Computed values

crystal	symmetry	case	functional	defect's formation energy in mid-gap, under the growth that favours it [eV]
orthorhombic Ge2SeS	Pmc21, orthorhombic	Ge on the S site	the study of a defect (r²SCAN+rVV10, against HSE06's band edges)	1.58
cubic magnesium monosulfide	F-43m, cubic	substitutional Tl on the Mg site	the study of a defect (r²SCAN, against HSE06's band edges)	0.63
wurtzite indium monoantimonide	P63mc, hexagonal	substitutional Sn on the Sb site	the study of a defect (r²SCAN+rVV10, against HSE06's band edges)	0.39
tetragonal Sn2GeSi	I-42d, tetragonal	substitutional Mn on the Sn site	the study of a defect (r²SCAN, against HSE06's band edges)	1.56